Computed values

crystal	system	method	remark	result
bare TiN(100) versus amorphous HfO2 with 6.7 OH per nm²	initial uptake of tetrakis(dimethylamido)hafnium after the inhibitor 3-hexyne (100 Pa; a full layer wherever it stays), precursor at 10 Pa	transition-state theory on rev-vdW-DF2//r²SCAN+rVV10 (no better than guessing on published processes)	this method missed its lab check on sticking probabilities; first steps on ideal surfaces, not a film's selectivity; one patch of a glass that a learned potential made; this approach missed its lab check on selectivity; uptake on TiN(100) is rough	log10 of the uptake rate on TiN(100) over that on HfO2 at 150 °C 0.0; log10 of the uptake rate on TiN(100) over that on HfO2 at 250 °C 0.0; log10 of the uptake rate on TiN(100) over that on HfO2 at 350 °C -20.6
amorphous Al2O3 with 7.2 OH/nm²	reaction O-H* + MoCl5 → O-MoCl4* + HCl at a full inhibitor layer of trichloro(propyl)silane (bound by Si(nPr)Cl3 + H* → SiC3H7Cl2* + HCl; 2.7 per nm²), surface cell area 1.11 nm²	r²SCAN+rVV10	not checked against measurements; one patch of a glass that a learned potential made; the slab has a lower form	TS energy relative to separated reactants 0.57 eV; activation barrier from the adsorbed state 1.40 eV; transition-state destabilization by the inhibitor (positive if raised), inhibited minus uninhibited surface at their respective best sites 1.88 eV; reaction energy to the adsorbed products, relative to the separated reactants 0.00 eV; net reaction energy with reactants and products at infinite separation -0.26 eV
amorphous SiO2 with 4.1 OH/nm²	reaction O-H* + Ru(EtCp)(NC4H4) → O-Ru(EtCp)* + pyrrole (Ru(EtCp)(NC4H4) = (ethylcyclopentadienyl)(pyrrolyl)ruthenium) at a full inhibitor layer of bis(dimethylamino)dimethylsilane (bound by SiMe2(NMe2)2 + H* → SiC4H12N* + C2H7N; 2.1 per nm²), less one molecule per cell,, surface cell area 1.45 nm²	r²SCAN+rVV10	not checked against measurements; one patch of a glass that a learned potential made; the reference layer relaxed to a lower form; the slab has a lower form	reaction energy to the adsorbed products, relative to the separated reactants 0.02 eV; net reaction energy with reactants and products at infinite separation 1.14 eV
Cu at the coincidence interface of Rh(111) with O-terminated α-quartz SiO2(0001)	one solute atom per 0.81 nm², matched at 13:4 surface cells, rotated by 13.9°, SiO2 strained by -1.5% and -1.5%	RPBE	not checked against measurements; an idealized interface, with no sites tried inside the SiO2	segregation energy at the most stable site, relative to a substitutional site in bulk Rh (negative = favorable segregation) -0.63 eV
Ga-Zn-O in the amorphous phase (Ga:Zn at. ratio 2:1)	O atom (bonded to 2 Ga and 1 Zn; 2.51 Å from the defect) at an O vacancy (charge 0; the missing O was bonded to 3 Ga; nearest metals Ga at 1.6 Å, Ga at 1.7 Å, Ga at 2.4 Å, Ga at 2.8 Å and Zn at 3.1 Å)	LAK on r²SCAN geometries	such values missed their lab check; a learned potential made the glass; includes a lasting rearrangement of the glass	¹⁷O quadrupole coupling constant (C_Q) 5.12 MHz
reaction of the F⁻ anion with Y(OH)2(H2O)–OY(OH)2(H2O) (model compound for Y2O3) that cleaves the Y–O linkage in water	3 extra explicit H2O, [etchant] = 1 M, incoming ligand coordinates to the metal first	r²SCAN-D4/SMD//B3LYP-D4	this method missed its lab check; includes the metal's uptake of water; the metal may hold too few waters; forms with a further bridge, which can be much lower, were left out	Gibbs energy change ΔG for forming the prereaction complex from the separated reactants at 25 °C -57.5 kJ/mol; ΔG_TS1 relative to the sum of the isolated reactants (Y–F bond making, T = 25 °C) -15.2 kJ/mol; free energy at 25 °C of the intermediate with the bond unbroken and a new non-aqua ligand on the metal centre, relative to the isolated reactants -79.6 kJ/mol; ΔG‡(TS2) with respect to the separated reactants for Y–O bond scission at 25 °C -19.4 kJ/mol; ΔG of the product complex vs. separated reactants (25 °C) -21.0 kJ/mol
H-transfer step from adsorbed CH3CO to the W(110) surface, CH3CO* → CH2CO* + H*	-	harmonic transition-state theory on r²SCAN+rVV10//rev-vdW-DF2	the same calculation in rev-vdW-DF2 missed its lab check on barriers	log10(kf/s⁻¹) at 200 °C 9.4; log10(kf/s⁻¹) at 300 °C 9.9; log10(kf/s⁻¹) at 400 °C 10.3; base-10 logarithm of the per-site reverse rate constant in s⁻¹ at 300 °C and unit coverages 6.7
a-InGaZnO (In:Ga:Zn = 2:1:2) with one O atom replaced by Cl	O position with an original first shell of Ga at 1.80 Å, Zn at 1.96 Å and In at 2.10 Å, EC − EF = 0, w.r.t. ½Cl2 and ½O2	HSE06 (relaxed in HSE06)	a learned potential made the glass; not checked against measurements; one site in one model	formation energy in charge state +1 2.05 eV; formation energy in charge state -1 5.86 eV
adsorbed CH3CH2C(O)CHCHCCH on Mo(110)	-	rev-vdW-DF2	this method missed its lab check on binding energies	harmonic-oscillator adsorption free energy at 10 Pa, 200 °C -4.64 eV; harmonic-oscillator adsorption free energy at 10 Pa, 300 °C -4.29 eV; harmonic-oscillator adsorption free energy at 10 Pa, 400 °C -3.96 eV
face-centered cubic Ag	J ⟂ [10-1] within the (111) surface plane, single crystal, Fuchs-Sondheimer-type diffuse surfaces with p = 0	r²SCAN + a Boltzmann size-effect model	not checked against measurements	ρ(295 K) of a square wire, w = h = 5 nm 19.8 μΩ cm; ρ(295 K) of a square wire, w = h = 10 nm 10.7 μΩ cm; ρ(295 K) of a square wire, w = h = 20 nm 6.16 μΩ cm
the gas-phase ion-pair formation e⁻ + SnCl2(NH3) → SnCl2⁻ + NH3⁺ + e⁻	-	ωB97M-V//ωB97X-D3(BJ)	not checked against measurements	thermochemical onset at 0 K 9.43 eV
dissociative electron attachment to gas-phase CrO2(OH) producing CrO2⁻ and OH	-	CCSD(T)//ωB97X-D3(BJ)	not checked against measurements; some of this molecule's thresholds have a large triples correction; spin-contaminated	thermochemical onset at 0 K 1.79 eV